1. gaseous Sn(NEtMe), name: (ethylmethylamido)tin: G0W0@ωB97X-D3(BJ)//ωB97X-D3(BJ) (remark: not checked against measurements) binding energy of the occupied level numbered 13 from the HOMO, degenerate sets counted once 19.3 eV, binding energy of the occupied level numbered 14 from the HOMO, degenerate sets counted once 21.6 eV, binding energy of the occupied level numbered 15 from the HOMO, degenerate sets counted once 23.9 eV, binding energy of the occupied level numbered 16 from the HOMO, degenerate sets counted once 27.2 eV